Computed values

crystal & theory & remark & result \\
\hline
hexagonal TaSi2(10-10) on top of cubic SrSe(100) & r2SCAN+rVV10 & this method failed a lab check: work of separation & work per unit area to separate the interface into two free surfaces 1.00 J/m2 \\
Fm-3m Pt(100) on Cmcm Ta3N5(023) & r2SCAN+rVV10 & this method failed a lab check: work of separation & work per unit area to separate the interface into two free surfaces 2.49 J/m2 \\
tetragonal CdAs2(100) on top of β-TeO3(01-12) & r2SCAN+rVV10 & - & work per unit area to separate the interface into two free surfaces 2.20 J/m2; shortest interatomic distance across the interface 1.77 Å; interfacial dipole energy -4.11 eV \\
orthorhombic TcP3(100) on top of cubic AlAs(111)A & r2SCAN+rVV10 & - & work per unit area to separate the interface into two free surfaces 1.16 J/m2; shortest interatomic distance across the interface 2.25 Å; interfacial dipole energy -0.15 eV \\